First-principles data

At the r2SCAN level, LuPtGe [Pnma] shows a solar absorptance of a flat surface of 49 %, a Q_LSP (−ε′/ε″) at 633 nm of 0.00, a reflectivity R(λ = 633 nm) of 42 %, a luminous transmittance in daylight (10 nm film) of 33 % and a 633 nm reflectivity contrast between light polarizations of 22 points.

At the r2SCAN level, NiAs-type SnPt shows a solar absorptance of a flat surface of 34 %, a Q_LSP (−ε′/ε″) at 633 nm of 0.71, a reflectivity R(λ = 633 nm) of 60 % and a luminous transmittance in daylight (10 nm film) of 34 %.

According to r2SCAN+rVV10, Al₂Ir₂Mg [No. 139] has a solar absorptance of a flat surface of 49 %, a middle principal plasma frequency normalised by the highest of 1 and a volume-normalized absorption cross-section of a small spherical particle in water, averaged over λ = 400–700 nm of 12.8 μm² per μm³.

At the r2SCAN level, SrCuSn2 [Cmcm] shows a solar absorptance of a flat surface of 45 %, a Q_LSP (−ε′/ε″) at 532 nm of 0.00, a reflectivity R(λ = 532 nm) of 49 %, a luminous transmittance in daylight (10 nm film) of 29 % and a 532 nm reflectivity contrast between light polarizations of 3 points.